Simulation summary

BaSiBO₄F (No. 14); r²SCAN; shear elastic modulus: 30 GPa; E-modulus: 80 GPa